Calculated properties

Q: What does r2SCAN meta-GGA give for Au3 Pd1 Zn4 (space group Im-3m)?
A: The ΔHf is -0.32 eV/atom.

Task: estimate the r2SCAN meta-GGA result for WNiSi (space group Cmcm).
Answer: ΔHf -0.42 eV/atom

Task: estimate the r2SCAN meta-GGA result for Ge1 In1 Pt5 (space group P4/mmm).
Answer: ΔHf -0.45 eV/atom

Q: What does r2SCAN+D4 give for SbSBr (space group Pnma)?
A: The ΔHf is -0.51 eV/atom.